Calculated properties

Calculations on Mg2AsH (space group R-3m) with PET-MAD-S 1.6+D3(BJ) (machine-learned potential) yield a volume of 21.5 Å³ per atom.
With GFN1-xTB (tight binding), we obtain for GaAlP2 (space group R3m) (at 3 GPa) a volume of 21.0 Å³ per atom.